First-principles data

Task: estimate the DD-PBE0 on HSE06 geometries result for a defect pair of zirconium-site calcium and oxygen-site chlorine in monoclinic zirconium(IV) oxide [#14] (charge -2, spin 1/2, on the O site with 3 Zr at a mean 2.09 Å, about C1 symmetry, nucleus: Zr with 7 O at 2.06 to 2.29 Å, 5.56 Å from the atom with the most spin) (remark: hardly checked against measurements for such a metal; the orbital term is left out, and may be large; the isotropic part lacks core polarization).
Answer: anisotropic component (A∥ − A_iso)/2 of the ⁹¹Zr hyperfine tensor 0.34 MHz